Computed values

## LuNi$_5$ (space group P6/mmm), (10$\bar{1}$1)-oriented surface
DFT (r2SCAN) results
specific surface energy: 2.2 J/m²

## Fe8Co2Ga (space group C2/m), (50-1) surface
DFT (r2SCAN) results
work function φ: 3.9 eV

## barium zinc oxide (BaZnO$_2$) (space group P3$_1$21)
HSEsol results
remark: without LO-TO splitting
top zone-centre optical mode: 652 cm⁻¹

## ScMoO$_4$ (space group Pbcn)
Boltzmann equation in the hybrid HSE06 results
ratio of coherences' conductivity κ$_C$ to total lattice thermal conductivity at room temperature (Boltzmann equation, HSE06): 9.02 %
average fractional linewidth Γ/ω at room temperature from the HSE06 phonon BTE: 2.12 %